- H segregated at the Σ5 (210)[001] symmetric tilt grain boundary in fcc Cu, 0.86 nm² per solute atom: r2SCAN (remark: this method missed its lab check) segregation energy from an interstitial site in bulk Cu (negative if bound) (most stable site) -0.28 eV